First-principles data

Ga2Cu3Pt4 (C2/m) by r2SCAN => electronic density of states at the Fermi level N(EF) 0.24 per eV per atom
NbTaO4 (C2/m) by r2SCAN => Nb NQCC (absolute value) 67.7 MHz, Nb NQR frequency ν_NQR (highest line) 10.6 MHz
Zn5Sc6Si (Cmmm) by r2SCAN => bulk modulus B 85 GPa
IrOsGd2P2O2 (P-4m2) by r2SCAN => net magnetization 0.0 μB/atom
SrSe2 (C2/c) by r2SCAN+rVV10 => splitting of the top two valence bands 0.25 eV
AlScBa2Se5 (Cmc21) by r2SCAN+rVV10 => elastic constant C44 17.0 GPa, elastic constant C55 37.0 GPa, elastic constant C66 28.9 GPa
N2H8S2O8 (P21/c) by r2SCAN with spin–orbit coupling => valence-band spin splitting 0.00 meV, α (VB spin splitting) 0.00 eV Å, conduction band spin-splitting energy 0.00 meV, spin-splitting parameter α of the conduction band 0.00 eV Å
W5Ta (C2/m) by r2SCAN => bulk modulus B 300 GPa
FeCaRb2F6 (I4/mmm) by r2SCAN+U => net magnetization 0.4 μB/atom
AgAsOS (P21) by r2SCAN => B/G 2.82, longitudinal wave velocity 2.61 km/s, sound velocity vT (shear mode) 1.28 km/s, average elastic wave velocity vm 1.44 km/s, Debye temperature (ΘD) 156 K, κ_min 0.38 W/(m K)
AlTi4C2Sb (P-6m2) by r2SCAN => closest Ti–C contact distance 2.13 Å, closest Ti–Al contact distance 2.89 Å, closest Ti–Sb contact distance 2.90 Å
LuYO3 (Pnma) by r2SCAN => O 2p orbital occupancy per atom 4.9, VBM-referenced center of mass of the occupied O 2p partial DOS -2.05 eV
Sr3SbBO3 (P63/mmc) by r2SCAN => avg. Bader charge (Sr) 1.52 e, avg. Bader charge (Sb) -2.07 e, avg. Bader charge (B) 2.40 e, avg. Bader charge (O) -1.63 e
Ag2TeSeS2 (Cc) by r2SCAN => hole effective mass along the b axis 0.76 mₑ, effective mass of holes in a direction inclined at 15° to [10−1] 1.4 mₑ, effective mass of holes in a direction inclined at 5° to [101] 3.3 mₑ
CeTl4S4 (C2/m) by r2SCAN+rVV10 => mean Tl Bader volume 30.1 Å^3, mean Ce Bader volume 18.6 Å^3, mean S Bader volume 27.8 Å^3
Bi4Pd3CaBa2 (P-4m2) by HSE06 => calculated E_gap 0.0 eV